{"compound": "K₂YO₆Cl", "space_group": "Fm3̄m", "method": "SCAN+rVV10", "electron band mass [mₑ]": 0.62}
{"compound": "La₂Ga₂O₂Se₃S", "space_group": "Pmc2₁", "method": "r2SCAN", "electron band mass [mₑ]": 0.81}
{"compound": "CaPb2Br6", "space_group": "R-3m", "method": "SOGGA", "electron band mass [mₑ]": 0.41}
{"compound": "Ca₂MnTeO₆", "space_group": "Fm3̄m", "method": "r2SCAN", "remark": "not the ground state", "electron band mass [mₑ]": 0.35}
{"compound": "CsCP", "space_group": "R3m", "method": "HSE06", "electron band mass [mₑ]": 1.28}
{"compound": "Li2InGaS4", "space_group": "I-4", "method": "r2SCAN", "electron band mass [mₑ]": 0.35}
{"compound": "In₂Ga₂AsSb₂P", "space_group": "Pm", "method": "HISS", "electron band mass [mₑ]": 0.07}
{"compound": "GaBNAs", "space_group": "P6̄m2", "method": "LDA (VWN)", "remark": "doubtful: the gap is so narrow that the bands may be inverted", "electron band mass [mₑ]": 0.10}
{"compound": "BaMoO4", "space_group": "Cmcm", "method": "HSE06", "electron band mass [mₑ]": 1.34}
{"compound": "SrPbSO6", "space_group": "P312", "method": "r2SCAN", "electron band mass [mₑ]": 0.45}
{"compound": "Al₃BNP₃", "space_group": "Cm", "method": "optB88-vdW", "electron band mass [mₑ]": 0.21}
{"compound": "Sc₄Ga₃N₇", "space_group": "R3m", "method": "HSE12s", "electron band mass [mₑ]": 0.46}